formula, symmetry, case, theory, result
Fe3Co3Pt2Ni2, P4mm, "(110) slab, film 7.9 angstroms in thickness", hybrid DFT (HSE06), electronic DOS in a window of about ±0.2 eV centered on the Fermi energy 0.262 states/eV per atom; spin polarisation of the electronic states near the Fermi level -3.29 %; maximum atom-resolved spin moment 3.348 Bohr magnetons
Ag4Sn, I4/m, -, DFT-PBEsol, electronic DOS in a window of about ±0.2 eV centered on the Fermi energy 0.264 states/eV per atom; Hill-averaged shear modulus GH 26.95 GPa; polycrystalline Young's modulus (Hill) 74.49 GPa; elastic tensor component C11 135.2 GPa; elastic tensor component C12 90.23 GPa; elastic tensor component C13 92.58 GPa